DFT-r2SCAN gives a neutral O vacancy (site 4 of 4) in MgCdZn6O8 (P3m1) (32-atom cell, from the pure elements) an energy of formation of 3.65 eV.
DFT-r2SCAN predicts that a neutral interstitial hydrogen atom (H_i) in CuBa2O4 (#139) (supercell size: 35 atoms, reference: pure elements) has an energy of formation of -1.48 eV.
vdW-DF3-opt1 predicts that a neutral cadmium vacancy (VCd) (site 3 of 4) in Hg3Cd4Te7 (#44) (supercell size: 28 atoms, reference: pure elements) (remark: doubtful: it includes the strain energy of another functional's geometry) has an energy of formation of 2.20 eV.
DFT-r2SCAN gives a neutral niobium-on-hafnium antisite defect (NbHf) (site 1 of 2) in NbHfN2 (#187) (supercell size: 48 atoms, reference: pure elements) an energy of formation of 0.97 eV.
DFT-r2SCAN gives a neutral Pt-on-Co antisite in CoPt2Ni2 (I4mm) (25-atom cell, from the pure elements) an energy of formation of -0.24 eV.
DFT-r2SCAN gives a neutral iridium vacancy (VIr) in Pt2IrTi (#123) (supercell size: 32 atoms, reference: pure elements) an energy of formation of 1.61 eV.
AM05 predicts that a neutral palladium-on-titanium antisite defect (PdTi) in PdTiMg (#129) (supercell size: 54 atoms, reference: pure elements) (remark: doubtful: it includes the strain energy of another functional's geometry) has an energy of formation of 0.52 eV.
DFT-r2SCAN predicts that a neutral rhodium vacancy (Vac_Rh) (site 3 of 3) in Rh5V3 (#38) (32-site supercell, μ_Rh at the Rh-rich limit) has an energy of formation of 2.82 eV.
MACE-MPA-0 (machine-learned potential) predicts that a neutral niobium vacancy (VNb) in ZnNb3 (#223) (32-site supercell, μ_Zn at the Zn-rich limit) has an energy of formation of 1.82 eV.
MACE-MPA-0 (machine-learned potential) gives a neutral silicon-on-germanium antisite defect (SiGe) (site 1 of 2) in GeSi5 (#146) (48-site supercell, μ_Si at the Si-rich limit) an energy of formation of -0.02 eV.
DFT-r2SCAN gives a neutral aluminum vacancy (VAl) in Al2Mn2LaC (#123) (supercell size: 24 atoms, reference: pure elements) (remark: doubtful: the cell may not be fully relaxed) an energy of formation of 1.12 eV.
PET-OMat-S (machine-learned potential) gives a neutral Al vacancy in Mg2Pt4AlSi3 (P-4m2) (40-atom cell, from the pure elements) an energy of formation of 1.36 eV.
PET-OMat-S (machine-learned potential) gives a neutral tantalum vacancy (VTa) (next to 8 Ta) in MoTa7 (#229) (32-site supercell, μ_Ta at the Ta-rich limit) an energy of formation of 2.57 eV.
r2SCAN+rVV10 gives a neutral Mn-on-Au antisite in MnAu2Ga (Fm-3m) (32-atom cell, from the pure elements) an energy of formation of 0.29 eV.
optB88-vdW predicts that a neutral barium vacancy (VBa) in AlMg3Ba2Ge4 (#115) (supercell size: 30 atoms, reference: pure elements) (remark: doubtful: it includes the strain energy of another functional's geometry) has an energy of formation of 2.67 eV.
PET-OMat-S (machine-learned potential) gives a neutral Nb-on-Fe antisite in NbFe2 (Fd-3m) (24-atom cell, Fe-rich) an energy of formation of 1.45 eV.